{"compound": "ordered AlP₀.₂₅As₀.₇₅", "space_group": "Amm2, no. 38", "method": "hybrid DFT (HSE06)", "calculated largest eigenvalue gap in the neighborhood of the Fermi level [eV]": 1.984, "calculated energy gap between occupied and unoccupied states [eV]": 1.984}
{"compound": "PtNiAl₂", "space_group": "P4/mmm, no. 123", "system": "(1 1 0) surface plane, 10.5 Å film", "method": "DFT (PBEsol)", "surface energy σ [J m-2]": 1.5}
{"compound": "Ti₃Ta₃Al₂C₄", "space_group": "P3m1, no. 156", "method": "r2SCAN+D3(BJ)-ATM", "ΔE_f [eV atom⁻¹]": -0.8}
{"compound": "rock-salt AgCl", "system": "(0 0 1) surface plane, 8.4 Å film", "experimental value": "AgCl (Fm-3m): electron affinity 3 eV", "method": "DFT (PBE)", "CBM depth below vacuum [eV]": 4.4}
{"compound": "Al2SeS", "space_group": "P3m1", "system": "sheet, 2 layers", "method": "PBE+D3(BJ)", "energy of cleavage [J m-2]": 0.3}
{"compound": "GaAl₂As₃", "space_group": "Imm2, no. 44", "system": "(1 0 0) surface plane, 8.0 Å film", "method": "PW91", "remark": "doubtful: it includes the strain energy of another functional's geometry", "surface energy σ [J m-2]": 0.7}
{"compound": "MnGa₄", "space_group": "Im-3m, no. 229", "system": "neutral manganese vacancy, 30-atom cell", "method": "DFT (PBE)", "mean outward displacement of first-shell atoms from the defect site [Å]": -0.099, "max. displacement of host atoms [Å]": 0.112}
{"compound": "Co", "space_group": "Fm-3m, no. 225", "system": "(1 1 1) surface plane, 12.2 Å film", "method": "DFT (LDA)", "magnetic moment per atom [μB per atom]": 1.6}